DFT results

When the reaction O-H* + O-AlCl2* → (O)2AlCl* + HCl (later ligand exchange; following O-H* + AlCl3 → O-AlCl2* + HCl; the grafted Al is bonded to one O and one OH of the surface) on amorphous SiO2 with 4.1 OH per nm² (1.45 nm² cell) is calculated with ωB97M-V//r²SCAN+rVV10 (remark: not checked against measurements; one patch of a glass that a learned potential made; other bonds change too), the reaction energy to the separated products is 1.80 eV, the reaction energy ΔE before by-product desorption, products adsorbed is 1.04 eV and the E_des of the gaseous product is 0.76 eV.
We ran DD-r²SCAN on N on O's site next to a vacancy of O in α-Al2O3 (space group R-3c) (in its lowest form at each charge) (remark: not checked against measurements) and found that its transition level ε(+/0) measured from the VBM is 5.09 eV, its rate of change with pressure of E_T − E_V for the (+1/0) level is -13 meV/GPa and its pressure coefficient of the (+1/0) transition level relative to the conduction band, as depth below the CBM is 64 meV/GPa.